DFT results

rev-vdW-DF2 predicts that a Ta-on-Zr substitution (Ta_Zr) (site 1 of 2) in trigonal Zr₂Pt₂Se₇Te (space group P3m1) (1 in 6) has a substitution energy of 2.1 eV.

SOGGA predicts that Pb substituting for Ag (site 2 of 3) in Ag5Cu3 (space group P4/mmm) (1 in 20) (remark: doubtful: it includes the strain energy of another functional's geometry) has a substitution energy of 0.4 eV.

MACE-MPA-0+D3(BJ) (machine-learned potential) predicts that an I-on-Te substitution (I_Te) in hexagonal InGaSTe (space group P6̄m2) (1 in 8) has a substitution energy of -0.6 eV.

r2SCAN meta-GGA gives a Sb-on-Ti substitution (Sb_Ti) in L12 TiPd₃ (space group Pm3̄m) (1 in 8) a substitution energy of 1.2 eV.

MACE-MPA-0 (machine-learned potential) gives a Cu-on-Mg substitution (Cu_Mg) (next to 4 Se) in orthorhombic Mg₂Zn₃SSe₄ (space group Imm2) (1 in 10) a substitution energy of 2.2 eV.

vdW-DF3-opt1 gives a Cd-on-Nb substitution (Cd_Nb) in trigonal Nb₂C (space group P3̄m1) (1 in 18) (remark: doubtful: it includes the strain energy of another functional's geometry) a substitution energy of 2.8 eV.

r2SCAN+rVV10 predicts that a Sb-on-Pb substitution (Sb_Pb) (site 3 of 5) in monoclinic Pb₅SnS₂Te₄ (space group Pm) (1 in 10) has a substitution energy of 1.6 eV.

GAM predicts that a Cu-on-Pd substitution (Cu_Pd) in tetragonal Hf₂PdAg₃ (space group P4mm) (1 in 4) (remark: doubtful: it includes the strain energy of another functional's geometry) has a substitution energy of 1.2 eV.

DFT (PBEsol) gives Pt substituting for Ir in CaIrO4 (space group P21/c) (1 in 4) (remark: doubtful) a substitution energy of 1.4 eV.

BLYP gives a Bi-on-Te substitution (Bi_Te) in monoclinic RuSeTe (space group P2₁/c) (1 in 8) (remark: doubtful: it includes the strain energy of another functional's geometry) a substitution energy of 0.7 eV.

HSE06 hybrid DFT predicts that a S-on-F substitution (S_F) (site 1 of 3) in monoclinic SrMnF₅ (space group C2/c) (1 in 20) (remark: not the ground state) has a substitution energy of 5.0 eV.

HSE06 hybrid DFT predicts that Ti substituting for In in MgInAlTe4 (space group I-4) (1 in 5) (remark: doubtful: it includes the strain energy of another functional's geometry) has a substitution energy of -0.3 eV.

r2SCAN+SOC predicts that a Lu-on-Pt substitution (Lu_Pt) (next to 6 Te) in mitrofanovite Pt₃Te₄ (1 in 21) (remark: doubtful: it includes the strain energy of another functional's geometry) has a substitution energy of -1.2 eV.

r2SCAN+SOC gives an Au-on-Zn substitution (Au_Zn) in tetragonal AgCuZnSnTe₄ (space group I4̄) (1 in 5) (remark: doubtful: it includes the strain energy of another functional's geometry) a substitution energy of 1.0 eV.

r2SCAN meta-GGA gives an As-on-P substitution (As_P) in trigonal BaSrPd₂P₂ (space group P3̄m1) (1 in 8) a substitution energy of 0.1 eV.

MS-PBEl gives a Ru-on-vanadium substitution (Ru_V) in palmierite-type Ba₃V₂O₈ (1 in 8) (remark: doubtful: it includes the strain energy of another functional's geometry) a substitution energy of 7.1 eV.